amorphous Hf2Si2O5N2, reaction Hf-O + H2 → Hf-H + H-O of one molecule with one Hf-O bond, at one 2.11 Å bond picked for a low product, with the attacked Hf bonded to 4 O and 2 N, and the leaving O to 3 Hf at angles of 91° and 122° to the bond / transition-state theory on r2SCAN+rVV10 (remark: not checked against measurements; a learned potential made the glass; the search is unsure in glasses with a metal; no tunnelling or back reaction) / log10 of the rate constant in s⁻¹ (once the molecule is beside the bond, 400 °C): 9.6 / log10 of the rate per bond in s⁻¹ (in equilibrium with the gas at 1 bar, 400 °C): -4.3 / log10 of the rate constant in s⁻¹ (once the molecule is beside the bond, 900 °C): 11.0 / log10 of the rate per bond in s⁻¹ (in equilibrium with the gas at 1 bar, 900 °C): 0.3
Ru(0001), with a quarter layer of O in hcp hollows (2×2), band of the symmetric Ru-O stretch of O bonded to three Ru and Ti (the lower in wavenumber of 2 such; one mode per cell) at the reacting site after the step TiCl4 → TiCl3* + Cl*, 1.0 nm² cell / PBEsol (remark: such values missed their lab check in r2SCAN+rVV10; the product may have lower forms) / harmonic wavenumber: 355 cm-1
clean α-Al2O3(0001) surface, surface O atom (bonded to 3 Al, and to Ti of the adsorbate; 0.1 Å below the adsorbate-free surface's top heavy atom; O-Al 1.79 to 1.99 Å, O-adsorbate Ti 2.19 Å) beside intact adsorbed TiBr4, adsorbed at an areal density of 0.73/nm² / r2SCAN on r2SCAN+rVV10 geometries (remark: partly dissociated, with a bond stretched by over 18%) / Bader charge of O (ground state): -1.58 e / Bader charge of O (with the core hole, counting its charge): -0.94 e
Si(100)-(2×1), with one H on each dimer atom, Cl atom (bonded to Mo, and to Si of the surface) of intact adsorbed MoOCl4, coverage 0.85 per nm² / r2SCAN+rVV10 (remark: partly dissociated, with a bond stretched by over 18%; at best metastable, as a reacted form is lower; a bond of the surface opens) / bond length Cl-Mo: 2.74 Å / bond length Cl-Si (to the surface): 2.15 Å / height above the adsorbate-free surface's top heavy atom: 1.9 Å
gaseous Ru(PhEt)(chd), name: (1,3-cyclohexadiene)(ethylbenzene)ruthenium / G0W0@ωB97X-D3(BJ)//ωB97X-D3(BJ) (remark: not checked against measurements) / binding energy of occupied level 19 (counted from the highest, with levels of like energy grouped): 15.9 eV / binding energy of occupied level 20 (counted from the highest, with levels of like energy grouped): 16.3 eV / binding energy of occupied level 21 (counted from the highest, with levels of like energy grouped): 17.4 eV / binding energy of occupied level 22 (counted from the highest, with levels of like energy grouped): 18.8 eV / binding energy of occupied level 23 (counted from the highest, with levels of like energy grouped): 19.2 eV / binding energy of occupied level 24 (counted from the highest, with levels of like energy grouped): 19.9 eV
Ir (Fm-3m, no. 225), Mn_Ir-C_i pair, separated by 3.37 Å, 3 host atoms adjacent to both, 6 Ir around C, 108-site supercell / r2SCAN (remark: not checked against measurements) / binding energy (positive if they attract): 0.171 eV
amorphous In-Ga-Zn oxide (In:Ga:Zn = 3:2:1), O atom (bonded to 2 In and 2 Zn; to 3 In and 2 Zn without the defect; 2.60 Å from the defect) at an O vacancy (charge 0; the missing O was bonded to 1 In, 1 Ga and 1 Zn; nearest metals Zn at 1.6 Å, Ga at 1.6 Å, In at 2.2 Å, Ga at 3.2 Å and Ga at 3.7 Å) / HSE06 on r2SCAN geometries (remark: such values missed their lab check; a learned potential made the glass) / quadrupole coupling C_Q of ¹⁷O: 1.72 MHz
dissociation of adsorbed SiH4 into adsorbed SiH3 and H on Br-covered, Si-terminated tetragonal WSi2(112) (6.4 Br nm⁻²), surface cell area 1.24 nm² / harmonic transition-state theory on rev-vdW-DF2 (remark: this method missed its lab check on clean surfaces' barriers; the layer has a lower arrangement that the search missed; the surface itself rearranges) / log10 of the reaction probability per collision from the gas (300 °C, if the layer doesn't block it): -8.8
hydroxylated monoclinic HfO2(-111) surface (2.3 terminal OH/nm², 2.3 bridging OH/nm²), C atom (in C8H8O2Ru; bonded to H, 2 C and Ru; one of 4 alike) of the adsorbed product of the step Ru(chd)(CO)3 → Ru(chd)(CO)2* + CO (chd = 1,3-cyclohexadiene), adsorbed at an areal density of 0.76/nm² / PBEsol ΔSCF on r2SCAN+rVV10 geometries (remark: not checked against measurements; the product may have lower forms) / core-level C 1s binding-energy shift (relative to C bonded to H, 2 C and Ru in gaseous Ru(chd)(CO)3, C-C 1.43 to 1.51 Å, C-Ru 2.22 Å): -0.86 eV
amorphous multicomponent oxide with In, Ga and Zn cations in a mole ratio of 1:3:6, Ga atom (neighbours O at 1.83, 1.85 and 1.85 Å; H at 1.58 Å; nearest metal Zn at 2.95 Å; 1.58 Å from the defect) at interstitial H (charge -1; as H on metal; nearest metals Ga at 1.6 Å, Ga at 2.0 Å, Ga at 2.9 Å, In at 3.0 Å and Zn at 3.3 Å) / r2SCAN (remark: such values missed their lab check; a learned potential made the glass; usually not the lowest form at this charge) / quadrupole coupling C_Q of ⁷¹Ga: -13.1 MHz / field-gradient asymmetry η: 0.78
elementary step SiH3Cl* → SiH2Cl* + H* on CoSi(100) (Co/Si termination, CO precoverage 3.4 nm⁻²), surface cell area 1.17 nm² / r2SCAN+rVV10//rev-vdW-DF2 (remark: the same calculation in rev-vdW-DF2 missed its lab check on clean surfaces' barriers; it may split as it lands; the slab's lower magnetic state isn't used) / activation barrier from the adsorbed reactant: 0.36 eV
bare cubic TaN(100), distorted, surface Ta atom (bonded to 5 N, and to C of the adsorbate; 0.6 Å below the adsorbate-free surface's top heavy atom; one of 2 alike) beside reacted CF (split into C (on N and Ta) and F (on Ta)), coverage 0.65 per nm² / r2SCAN ΔSCF on r2SCAN+rVV10 geometries (remark: its lab check passed, but had no case like this; the thin slab distorts; the surface is metastable, as it has a lower form; the slab is probably too thin, so it may be 0.4 eV off; its calibration, in a metal, may not carry over; other products may be lower) / core-level Ta 4f7/2 binding energy (from the Fermi level, calibrated to one measured line): 24.04 eV
amorphous In-Ga oxide (In:Ga = 1:1), O atom (bonded to 1 In and 2 Ga; 3.03 Å from the defect) at an O vacancy holding two H (charge 0; as two H on metals; the missing O was bonded to 3 Ga; nearest metals Ga at 1.6 Å, Ga at 2.1 Å, Ga at 2.4 Å, In at 3.3 Å and Ga at 3.4 Å) / LAK on r2SCAN geometries (remark: such values missed their lab check; a learned potential made the glass; includes a lasting rearrangement of the glass) / quadrupole coupling C_Q of ¹⁷O: 4.62 MHz
second intermediate in the aqueous cleavage of the Si-N bond of Si(NH2)F2-NHSiH3 (a cluster model of silicon nitride) by HF with H3PO4, 3 further explicit waters, etchant at 1 mol/L, its parts already together, associative path; at this point: adduct / B3LYP-D4/C-PCM / Si-N distance (bond to the leaving group): 1.823 Å / Si-O distance (new bond): 1.839 Å / angle between the new bond and the bond to the leaving group: 93 degrees
oxygen-vacancy–hydrogen complex near the interface of SiO2-capped polar GaN, amorphous SiO2 on GaN(0001) (Ga face), interface no. 1, 2.5 Å from the interface into the SiO2 / HSE06 (remark: one site in one model; the defect moves or rebonds away from this site; the passivant doesn't stay bonded at the defect; not checked against measurements) / passivation reaction energy (negative if exothermic) exchanging atoms with H2 molecules (Fermi level at mid-gap of GaN): -0.85 eV
pristine (111) facet of Rh, ordered monolayer of the phosphonic acid C11H23O3P (R-PO(OH)2 → RPO3H* + ½ H2, R = undec-10-enyl), coverage 3.22 molecules nm⁻², 1 per surface cell / rev-vdW-DF2 / number of gauche bonds in the tails: 0 per cell / mean number of bonds to the surface: 2 per molecule / mean bond length from the molecule's O to the surface's Rh: 2.12 Å
pristine aluminum (111) substrate, surface Al atom (bonded to 6 Al, and to N of the adsorbate; 1.3 Å below the adsorbate-free surface's top heavy atom; one of 2 alike) beside reacted NF3 (split into N (on Al) and 3 × F (on Al)), adsorbed at an areal density of 0.91/nm² / RPBE ΔSCF on r2SCAN+rVV10 geometries (remark: its lab check passed, but had no case like this; other products may be lower) / core-level Al 2p3/2 binding energy (from the Fermi level, calibrated to one measured line): 72.90 eV / core-level Al 2p3/2 binding-energy shift (relative to the substrate's own line): 0.26 eV
Ge dangling bond (back-bonds to two Ge and one Si) near the interface of SiO2 on strain-relaxed Si0.25Ge0.75(001), 0.5 Å into the Si0.25Ge0.75 from interface 2, total charge 0, reaction: Ge• + HF → Ge-F + H / HSE06 (remark: one path at one site in one model; not checked against measurements) / energy of the initial state relative to the neutral dangling bond alone and HF in the gas: -0.16 eV / energy of the final state relative to the neutral dangling bond alone and HF in the gas: 1.35 eV / reaction energy from separated reactants to separated products: 1.30 eV
zircon (O4SiZr), V_{Si}-P_{Si}, charge 0, spin 1/2, about Cs symmetry, nucleus: Zr with 8 O at 2.11 to 2.26 Å, 2.15 Å from the atom with the most spin / PBEsol on HSE06 geometries (remark: the isotropic part is numerically unsure by about 3 MHz; the isotropic part lacks core polarization) / isotropic ⁹¹Zr hyperfine coupling a: 4.89 MHz
Cr at the coincidence interface of Ir(111) with O-terminated α-quartz SiO2(0001), most stable site, one solute atom per 0.83 nm², matched at 13:4 surface cells, rotated by 13.9°, SiO2 strained by -0.4% and -0.4% / r2SCAN (remark: an idealized interface, with no sites tried inside the SiO2; the partner has distorted) / shortest Cr-O distance from the solute: 1.92 Å / shortest Cr-Ir distance from the solute: 2.62 Å / Bader charge of the Cr solute: 1.59 e / Hirshfeld magnetic moment of the Cr solute: 3.06 μB / Voronoi volume of the Cr solute: 11.8 Å³
hafnium-doped Zn2SnO4 (P4122) with Hf substituting on 3.12% of Zn sites (7.7×10²⁰ cm⁻³), r2SCAN cell dimensions of the dopant-free crystal, periodic neutral dopants on 6-coordinate sites with O ligands, spin-orbit effects excluded / r2SCAN (remark: not checked against measurements) / Fermi level above the conduction band edge (undoped host with as many electrons in rigid bands): 1.380 eV / density of states at the Fermi level (undoped host with as many electrons in rigid bands): 2.2e+21 per eV per cm³
As vacancy near the HfO2/Ga-terminated GaAs(001) interface, 7.6 Å into the GaAs from interface 1, the upper cation-terminated (001) face of GaAs against HfO2, site bonded to 4 Ga / HSE06 (remark: one site in one model; this method missed its lab check) / isotropic Ga-69 hyperfine coupling of the atom with the most spin (charge state 0): 1884.9 MHz
Ge, Mn_{Ge} defect, charge q = 0, 2S = 3, n_def = 1×10²⁰ cm⁻³ / PBEsol (partly with r2SCAN force constants) + T-matrix and Boltzmann transport (remark: the same calculation in r2SCAN missed its lab check; leaves out scattering by the defect's spin or reorientation; from a small supercell, whose images affect the defect strongly; the host's gap nearly or wholly closes in this functional) / lattice thermal conductivity at 300 K (free paths limited by boundaries to 20 nm): 5.35 W/(m K) / lattice thermal conductivity at 300 K (free paths limited by boundaries to 100 nm): 9.19 W/(m K) / lattice thermal conductivity at 300 K (free paths limited by boundaries to 1000 nm): 13.7 W/(m K)
MgO, V_{O}-Ga_{Mg}, charge 0, spin 1/2, about C4v symmetry, nucleus: O with 6 Mg at 2.10 to 2.12 Å, 3.5 Å from the atom with the most spin, mean of 4 alike / r2SCAN on HSE06 geometries / quadrupole coupling eQVzz/h of ¹⁷O: -0.38 MHz / net spin on the atom (in its Voronoi cell): 0.006 electrons
non-polar orthorhombic (Pbcn) HfO2 with Tm on 6.25% of the cation sites and compensating vacancies on 1.56% of the O sites, stress-free, one quasi-random Hf30Tm2O63 cell / r2SCAN+rVV10 / mean Bader charge of Tm: 2.21 e / mean Bader charge of Hf: 2.73 e / mean Bader charge of O: -1.37 e
GaInO4Zn (R3m, no. 160), W_{Ga} defect, ordered host, 1×10²⁰ defects per cm³ in charge state +3, excluding free-carrier scattering / PBEsol (partly with r2SCAN force constants) + T-matrix and Boltzmann transport (remark: the same calculation in r2SCAN missed its lab check on dopants that give free carriers; the defect's scattering is probably a little low; the real, disordered material conducts heat much less well) / mean phonon-defect scattering rate (2 THz): 38 ns⁻¹
BN (P63mc, no. 186), wurtzite-type, stretched along [10-10] with transverse and shear stresses relaxed to zero / r2SCAN / transverse strain (along [-12-10], at 11.2% tensile strain): -1.0 % / transverse strain (along [-12-10], at 11.9% tensile strain): -1.0 % / transverse strain (along [-12-10], at 12.5% tensile strain): -1.1 %
SiH2I/NiSi2(111) (Si termination, PF3 precoverage 1.7 nm⁻²), surface cell area 1.15 nm² / rev-vdW-DF2 (remark: an adsorbed state may be short-lived) / net Bader charge on the adsorbate: -0.08 e / work function change on adsorption: 0.20 eV / highest harmonic wavenumber of the adsorbate: 2133 cm-1
amorphous Ga-Zn-O with Ga:Zn = 1:1, O atom (bonded to 2 Ga and 1 Zn; 3.26 Å from the defect) at an O vacancy (charge 0; the missing O was bonded to 2 Ga and 1 Zn; nearest metals Ga at 1.4 Å, Zn at 1.9 Å, Ga at 2.0 Å, Ga at 3.3 Å and Ga at 3.4 Å) / r2SCAN (remark: such values missed their lab check; a learned potential made the glass) / quadrupole coupling C_Q of ¹⁷O: 5.01 MHz / field-gradient asymmetry η: 0.30
amorphous In-Zn-O with In:Zn = 1:5, Zn atom (with a share of the trapped electrons; neighbours O at 1.97, 2.00 and 2.05 Å; nearest metal In at 2.55 Å; 1.98 Å from the defect) at an O vacancy with one H 4.0 Å away (charge -1; as H on metal; the missing O was bonded to 4 Zn; the metals nearest to the vacant site are In at 1.9 Å, Zn at 2.0 Å, Zn at 2.0 Å, Zn at 2.0 Å and In at 3.2 Å) / HSE06 on r2SCAN geometries (remark: such values missed their lab check; a learned potential made the glass; it may ionize in a larger cell; metals trap two of the electrons, and in HSE06 such forms are almost never as stable as charge +1) / quadrupole coupling C_Q of ⁶⁷Zn: 20.4 MHz / field-gradient asymmetry η: 0.38
low-cristobalite SiO2(101) with 4.9 single silanol groups per square nanometre, reaction O-Ni(C5H5)* + N2H4 → O-Ni(NHNH2)* + CpH (co-reactant's ligand exchange; following O-H* + NiCp2 → O-Ni(C5H5)* + CpH; the grafted Ni is bonded to one O of the surface), 1.63 nm² surface cell / HSE06-D3(BJ)//r2SCAN+rVV10 (remark: not checked against measurements) / adsorption energy before reaction (negative if bound): -1.18 eV / reaction energy (from the separated reactants to the separated products): 0.56 eV / reaction energy (from the separated reactants to the adsorbed products, before desorption): 0.56 eV / desorption energy of the gaseous product: 0.00 eV
As on In's site near the interface of HfO2 on In-terminated InAs(001), 0.9 Å into the InAs from interface 2, the lower cation-terminated (001) face of InAs against HfO2, at a site bonded to 2 As + 2 O, Fermi level at the VBM of InAs, against grey As and tetragonal In / r2SCAN (remark: one site in one model; not checked against measurements) / formation energy (charge +2): 0.80 eV / formation energy (charge +1): 1.33 eV / formation energy (charge 0): 1.53 eV